{"formula": "In2BC2", "sg": "I4/mmm", "xc": "HSE12", "density of states within about 0.2 eV of the Fermi level [states/eV per atom]": 0.100, "shear modulus (Hill average) [GPa]": 66.22, "Young's modulus (Hill average) [GPa]": 168.5, "elastic constant C11 [GPa]": 222.1, "elastic constant C12 [GPa]": 67.95, "elastic constant C13 [GPa]": 37.57}
{"formula": "hexagonal WVRh6", "sg": "#187", "xc": "PBEsol", "density of states within about 0.2 eV of the Fermi level [states/eV per atom]": 0.633, "shear modulus (Hill average) [GPa]": 157.4, "Young's modulus (Hill average) [GPa]": 402.8, "elastic constant C11 [GPa]": 525.9, "elastic constant C12 [GPa]": 191.8, "elastic constant C13 [GPa]": 181.2}